Simulation summary

GGA-PBEsol predicts that ordered Ta0.25Nb0.75C (Pmm2) has a density of 9.364 g/cm³, a mean distance to the nearest neighbour of 2.210 Å, a lattice constant a of 3.120 Å, a lattice constant b of 10.67 Å, a lattice constant c of 5.408 Å and a mean distance from the C site to its 6 nearest neighbours of 2.244 Å. GGA-PBEsol predicts that Re2PtGa (Pmmm) has a density of 18.11 g/cm³, a mean distance to the nearest neighbour of 2.507 Å, a lattice constant a of 2.814 Å, a lattice constant b of 4.043 Å, a lattice constant c of 5.134 Å and a mean distance from the Re site to its 12 nearest neighbours of 2.749 Å.